{"compound": "atomic Cl adsorbed on amorphous SiO2 with 4.1 Si-CH3 per nm²", "system": "coverage 0.69 per nm², reacted: on 1 Si, CH3 came loose from the slab, and in the surface 1 Si-C bond opened", "method": "r2SCAN+rVV10", "remark": "not checked against measurements; one small patch, and a learned potential made the glass; other products may be lower", "ΔE_ads, reactive, from the gas phase (exothermic < 0) [eV]": -1.25}
{"compound": "SiMe3Cl adsorbed on bare Pt(111)", "system": "coverage 0.94 per nm², reacted: split into SiC3H9 (on Pt) and Cl (on Pt), 1 Si-Cl bond opened", "method": "r2SCAN+rVV10", "remark": "this method missed its lab check; other products may be lower", "ΔE_ads, reactive, from the gas phase (exothermic < 0) [eV]": -1.49}
{"compound": "2,2,6,6-tetramethyl-3,5-heptanedione (enol) adsorbed on Si0.5Ge0.5(100)-(2×1), with one H on each dimer atom", "system": "coverage 0.41 per nm², reacted: C11H21O2 (with H from the surface, on Si)", "method": "rev-vdW-DF2//r2SCAN+rVV10", "remark": "not checked against measurements; one random arrangement of the alloy; other products may be lower", "ΔE_ads, reactive, from the gas phase (exothermic < 0) [eV]": -1.23}
{"compound": "Hf(OtBu)4 adsorbed on W(110), with half a layer of O in threefold hollows (2×1)", "system": "coverage 0.59 per nm², reacted: split into HfC12H27O3 (on O) and C4H9O (on W), 1 Hf-O bond opened", "method": "r2SCAN+rVV10", "remark": "not checked against measurements; other products may be lower", "ΔE_ads, reactive, from the gas phase (exothermic < 0) [eV]": -1.99}